Simulation summary

1. alpha-quartz GeO2 in P3121, Al on Ge's site next to N on O's site, in its lowest form at each charge: DFT (r2SCAN) (remark: the pair may not be bound; the supercell may bias an open shell's anisotropy; not checked against measurements) change in formation energy per unit tensile biaxial strain in the (001) plane for charge state -1 with the Fermi level at the valence band maximum -34 meV/%, lowest slope of formation energy vs. tensile strain among defect orientations, uniaxial stress along [100], charge -1, Fermi level at the valence band maximum -27 meV/%, maximum strain derivative of the defect formation energy over orientations, uniaxial tension along [100], charge state -1, Fermi level at the VBM 1 meV/%
2. alpha-alumina in #167, Zn_Al-Ca_Al associate, in its lowest form at each charge: hybrid DFT (HSE06) (remark: the supercell may bias an open shell's anisotropy; not checked against measurements) change in formation energy per unit tensile biaxial strain in the (001) plane for charge state -1 with the Fermi level at the valence band maximum -583 meV/%, lowest slope of formation energy vs. tensile strain among defect orientations, uniaxial stress along [100], charge -1, Fermi level at the valence band maximum -256 meV/%, maximum strain derivative of the defect formation energy over orientations, uniaxial tension along [100], charge state -1, Fermi level at the VBM -170 meV/%
3. beta-gallium oxide in #12, Zn_Ga-Zn_Ga associate, in its lowest form at each charge: DD-r2SCAN (remark: the supercell may bias an open shell's anisotropy; not checked against measurements) change in formation energy per unit tensile biaxial strain in the (001) plane for charge state -1 with the Fermi level at the valence band maximum -119 meV/%, formation energy strain slope, uniaxial tension ∥ [100], q = -1, E_F − E_VBM = 0 -54 meV/%
4. rutile tin dioxide, Tc_Sn center, in its lowest form at each charge: hybrid DFT (HSE06) (remark: the supercell may bias an open shell's anisotropy; not checked against measurements) change in formation energy per unit tensile biaxial strain in the (001) plane for charge state +2 with the Fermi level at the valence band maximum 107 meV/%, formation energy strain slope, uniaxial tension ∥ [100], q = +2, E_F − E_VBM = 0 22 meV/%